First-principles data

Co2RuW (#123), neutral tungsten-on-ruthenium antisite defect (W_{Ru}), 32-atom supercell by HSEsol => density of states within about 0.4 eV of the Fermi level 0.378 states/eV per atom
Zn4Cu3Pt (#51) by HSE03 => density of states within about 0.4 eV of the Fermi level 0.251 states/eV per atom
Cu2TiSb (#123), arsenic atom occupying an antimony lattice site (As_{Sb}), 1/8 substitution by GGA-PBEsol => density of states within about 0.4 eV of the Fermi level 0.472 states/eV per atom
In3Se (#166), iodine atom occupying a selenium lattice site (I_{Se}), 1/7 substitution by PBEsol+D3(BJ) => density of states within about 0.4 eV of the Fermi level 0.406 states/eV per atom
InIr8La3 (#8) by GGA-PBEsol => density of states within about 0.4 eV of the Fermi level 0.925 states/eV per atom
Pt4MnLa2Si3 (#115), iron atom occupying a manganese lattice site (Fe_{Mn}), 1/4 substitution by GGA-PBEsol (remark: not the ground state) => density of states within about 0.4 eV of the Fermi level 0.641 states/eV per atom, spin polarisation near the Fermi level -5.99 %, net spin moment of the cell 13.8 μB, largest spin moment on one atom 3.420 μB
ordered Zr0.5Ti0.5Se2 (#10), bismuth atom occupying a selenium lattice site (Bi_{Se}) (next to 2 Ti and 1 Zr), dopant: Bi, 25% by r2SCAN+D3(BJ) => density of states within about 0.4 eV of the Fermi level 0.494 states/eV per atom
RuRhAl12 (Amm2), neutral N interstitial, 28-atom cell by BEEF-vdW => density of states within about 0.4 eV of the Fermi level 0.286 states/eV per atom